{"compound": "TaNiSi2", "space_group": "Pmn21", "system": "(100) surface, 8.2 Å film", "method": "GGA-PBEsol", "density of states within about 0.2 eV of the Fermi level [states/eV per atom]": 0.428}
{"compound": "tetragonal SrRuO3", "space_group": "I4/mcm", "method": "r²SCAN", "net moment [μB/atom]": 0.40, "experimental value": "SrRuO3 (orthorhombic): saturation moment per atom 0.28 μB (low temperature)"}
{"compound": "W2MoSi6", "space_group": "Fmmm", "system": "(100) surface, 9.1 Å film", "method": "GGA-PBE", "mean distance to the nearest neighbour [Å]": 2.535, "distance between the film's outermost nuclei [Å]": 6.921, "shortest distance between two atoms [Å]": 2.511}
{"compound": "ZrTa4C5", "space_group": "C2/m", "system": "neutral Ta-site vacancy (VTa) (site 1 of 2), 30-atom cell, from the pure elements", "method": "GGA-PBE", "defect formation energy [eV]": 4.23}
{"compound": "SnSi2Ge3", "space_group": "Imm2", "method": "GGA-PBE", "shear modulus (Hill average) [GPa]": 45.61, "Young's modulus (Hill average) [GPa]": 109.7, "Poisson's ratio (Hill average)": 0.202, "Vickers hardness (empirical estimate) [GPa]": 6.887, "longitudinal speed of sound in a polycrystal [km/s]": 5.250}
{"compound": "ordered CdS0.5Se0.5", "space_group": "R-3m", "system": "neutral S on the Se site (SSe), 28-atom cell", "method": "GGA-PBE", "density of states within about 0.4 eV of the Fermi level [states/eV per atom]": 0.101}
{"compound": "Sc3AlN4", "space_group": "Cmmm", "system": "C substituting for N (next to 1 Al and 5 Sc), 1 in 16", "method": "GGA-PBE", "remark": "doubtful: it includes the strain energy of another functional's geometry", "substitution energy [eV]": 3.80}
{"compound": "SrI2", "space_group": "Pnma", "system": "(100) surface, 18.9 Å film", "method": "PBE+D3", "ionization energy [eV]": 6.27}
{"compound": "CuPt-ordered GaP0.5As0.5", "system": "(11-20) surface, 8.0 Å film", "method": "GGA-PBE", "electron affinity [eV]": 4.08}
{"compound": "ordered Sn0.25Ge0.75O2", "space_group": "C2", "method": "MACE-MPA-0 (machine-learned potential)", "volume [Å³/atom]": 17.3}
{"compound": "PtNiSi2", "space_group": "Pmn21", "system": "(100) surface, 7.0 Å film", "method": "DFT-LDA", "remark": "doubtful: it includes the strain energy of another functional's geometry", "surface energy [J/m2]": 2.11}
{"compound": "WSeTe", "system": "neutral Se-site vacancy (VSe) in a sheet, 36-atom cell", "method": "PBE0@PBE", "calculated widest gap near the Fermi level [eV]": 2.326, "calculated gap between filled and empty levels [eV]": 2.326}
{"compound": "zinc-blende GaN", "space_group": "F-43m", "system": "(110) surface, 4.8 Å film", "method": "HSE06@PBE", "calculated smallest direct gap [eV]": 2.688, "experimental value": "bulk GaN (zincblende, F-43m): band gap 3.3 eV (0 K)"}
{"compound": "K2BrCl", "space_group": "P4/mmm", "method": "GGA-PBEsol", "mean electronic relative permittivity": 2.496, "long-wavelength refractive index (mean over directions)": 1.580, "birefringence (extraordinary less ordinary index)": -0.003}
{"compound": "MnMoO4", "space_group": "P2/c", "system": "(001) surface, 9.5 Å film", "method": "DFT-LDA", "remark": "not the ground state", "work function [eV]": 5.22}
{"compound": "baddeleyite-type TiO2", "space_group": "P2_1/c", "system": "(001) surface, 4.9 Å film", "method": "GGA-PBEsol", "remark": "doubtful: the cells may differ in a second way, such as a distortion that only some of them made, so their differences needn't come from the stated change", "electron affinity [eV]": 4.69, "experimental value": "TiO2 (phase not stated): electron affinity 3.9 eV"}
{"compound": "Mg3PAs", "space_group": "Pm", "method": "PBE+D4", "calculated widest gap near the Fermi level [eV]": 1.028, "calculated gap between filled and empty levels [eV]": 1.028}
{"compound": "ordered Sc0.8In0.2N", "space_group": "I4/mmm", "system": "(110) surface, 9.1 Å film", "method": "revPBE", "calculated smallest direct gap [eV]": 0.913}
{"compound": "ordered Ga0.2In0.8Sb", "space_group": "Imm2", "method": "PET-OMAD-S (machine-learned potential)", "bulk modulus [GPa]": 41}
{"compound": "IrAsI", "space_group": "P3m1", "system": "two-dimensional (2D) nanosheet, 1 layer", "method": "optB88-vdW", "cleavage energy [J/m2]": 0.58}
{"compound": "damiaoite (PtIn2)", "system": "(111) surface, 11.2 Å film", "method": "revPBE", "remark": "doubtful: it includes the strain energy of another functional's geometry", "surface energy [J/m2]": 0.63}
{"compound": "CdCl2", "space_group": "R-3m", "system": "sheet, 1 layer", "method": "r2SCAN+D3(BJ)", "cleavage energy [J/m2]": 0.19}
{"compound": "Cd3SeS2", "space_group": "Imm2", "system": "As substituting for S, 1 in 10", "method": "GGA-PBEsol", "remark": "doubtful: it relaxed to a cell whose proportions differ from the given one's by over 8%", "substitution energy [eV]": 2.29}
{"compound": "CoTe", "space_group": "P6_3/mmc", "method": "PET-OMat-S (machine-learned potential)", "volume [Å³/atom]": 17.5}
{"compound": "θ-Al2O3", "space_group": "C2/m", "system": "(110) surface, 5.7 Å film", "method": "SevenNet-0+D3(BJ) (machine-learned potential)", "surface energy [J/m2]": 1.75, "experimental value": "Al2O3 (phase not stated): mean surface energy 0.905 J/m² (polycrystal)"}
{"compound": "PbSiGe2", "space_group": "P3m1", "method": "GGA-PBE", "volume [Å³/atom]": 27.3}
{"compound": "BiSbSeTe2", "space_group": "R3m", "system": "two-dimensional (2D) nanosheet, 2 layers", "method": "HSE", "remark": "doubtful", "ionization energy [eV]": 5.24}
{"compound": "ordered Ge0.75Si0.25", "space_group": "P3m1", "system": "P-for-Si substitution (PSi) (site 2 of 2), 1 in 8", "method": "GGA-PBEsol", "substitution energy [eV]": 0.24}
{"compound": "SrGeTeS6", "space_group": "P312", "method": "SevenNet-0 (machine-learned potential)", "energy of formation [eV/atom]": -0.40}
{"compound": "In2Ga3AlSb2As4", "space_group": "Cm", "method": "r²SCAN", "remark": "doubtful: the gap is so narrow that the bands may be inverted", "hole mass (harmonic mean over directions) [m_e]": 0.081}
{"compound": "Ti2NbVN4", "space_group": "Pmmm", "system": "H-for-N substitution (H_N) (next to 2 Nb and 4 Ti), 12.5% H", "method": "r²SCAN", "lattice constant a [Å]": 3.009, "lattice constant b [Å]": 4.211, "lattice constant c [Å]": 6.014, "mean distance from the doped site to its 6 nearest neighbours [Å]": 2.117, "change in volume per atom [%]": -1.255}
{"compound": "Hf2N2Se", "space_group": "P-3m1", "method": "PET-OMat-S (machine-learned potential)", "volume [Å³/atom]": 15.1}